Calculated properties

LaCl3(10-10), reaction La* + 3 Cl* + 2 Hacac(g) → La vacancy + LaCl(acac)2(g) + 2 HCl(g) at a top La atom (originally bonded to 8 Cl), 1.96 nm² cell / rev-vdW-DF2//r2SCAN+rVV10 (remark: r2SCAN+rVV10 missed its lab check on which materials etch) / ΔE$_{rxn}$ per atom removed (overall reaction) 3.68 eV
gas-phase reaction TiCl3(NH2) → TiCl2(NH2) + Cl / a collision-limit estimate on PBE0-D3(BJ) (remark: not checked against measurements) / log10 of the upper-bound first-order rate constant (s⁻¹) in the high-pressure limit at 200 °C -25.7 / log10 of the upper-bound first-order rate constant (s⁻¹) in the high-pressure limit at 300 °C -18.4 / log10 of the upper-bound first-order rate constant (s⁻¹) in the high-pressure limit at 400 °C -13.2
oxidative attack of H$_{2}$O$_{2}$ together with HF on the Si–Si bond of the silicon model cluster Si(SiH$_{3}$)(OH)$_{2}$-SiH$_{3}$ in water, 3 extra explicit H2O, preassociated etchant at 1 mol/L, multistep oxidation / ωB97M-V/SMD//B3LYP-D4 (remark: this method missed its lab check) / electronic energy change on forming the reactant complex from the isolated reactants -43.0 kJ mol⁻¹ / electronic energy of the first saddle point (Si–O bond making with H transfer) relative to the separated-reactant asymptote 15.2 kJ mol⁻¹ / electronic energy of INT (adduct) relative to infinitely separated reactants 6.9 kJ mol⁻¹ / electronic energy of the second transition state relative to the separated reactants (Si-O forms, Si-Si breaks, O-O breaks and 2 H transfers) 34.8 kJ/mol / E$_{elec}$(PC) rel. to isolated reactants -594.8 kJ mol⁻¹
CF on Rh(211) / optB88-vdW//rev-vdW-DF2 (remark: the same calculation in rev-vdW-DF2 missed its lab check) / E$_{form}$ (ref. CH$_{4}$(g), HF(g), H$_{2}$(g)) 1.15 eV